Computed values

| compound | system | theory | remark | binding energy offset of the zirconium 3d5/2 photoemission peak from the substrate's own peak [eV] |
|---|---|---|---|---|
| OH-terminated m-ZrO$_2$($\bar{1}$11) (4.5 bridging OH nm⁻²) | surface Zr atom (bonded to 6 O, and to As of the adsorbate; 1.6 Å below the adsorbate-free surface's top heavy atom) beside intact adsorbed AsH3, adsorbate coverage of 0.75 per nm² | HSE06 ΔSCF on r2SCAN+rVV10 geometries | its lab check passed, but had no case like this; less sure for a transition metal in a compound | -0.28 |